PdCoOS in R3m, rhombohedral
functional: PBEsol+U
computed band gap: 0.0 eV

Pb2SnGeS6 in Amm2
functional: DFT (PBE)
remark: doubtful
hole mass (harmonic mean over directions): 0.907 m_e

half-Heusler NbFeSb
functional: rVV10
volume: 18 Å³/atom

Ge5Si3 in Cm, monoclinic, +4.5% uniaxial strain along [100], other dimensions held
functional: DFT (PBEsol)
uniaxial stress, positive in tension: 6.660 GPa

PbSiC2 in P3m1, trigonal
functional: DFT (PBEsol)
elastic constant C33: 346.4 GPa
elastic constant C44: 73.25 GPa
Poisson's ratio (Hill average): 0.235
longitudinal speed of sound in a polycrystal: 5.912 km/s
transverse speed of sound in a polycrystal: 3.478 km/s
elastic Debye temperature: 476.1 K

SnPtSe2S2, sheet, +4.5% biaxial strain in its plane
functional: DFT (PBE)
computed smallest direct gap: 1.308 eV

rhombohedral perovskite KNbO3, +1.6% biaxial strain in the (0001) plane, other dimensions held
functional: HSE06@PBE
computed band gap: 4.4 eV

GeS, two-dimensional (2D) nanosheet
functional: DFT (PBE)
remark: doubtful: it relaxed to a cell whose proportions differ from the given one's by over 8%
electron affinity: 3.5 eV

HfZrO4 in P-4m2, tetragonal, +2.4% biaxial strain in the (001) plane
functional: HSE06@PBE
computed band gap: 5.8 eV

NaCuS in P4/nmm, +2% biaxial strain in the (001) plane
functional: DFT (r2SCAN)
remark: without LO-TO splitting
highest zone-center phonon frequency: 266 cm-1

Bi5SbTe9, two-dimensional (2D) nanosheet
functional: HSEsol
computed band gap: 1.2 eV

GeSc2Te4 in I-4m2
functional: rev-vdW-DF2
remark: doubtful: it includes the strain energy of another functional's geometry
formation energy: -0.8 eV/atom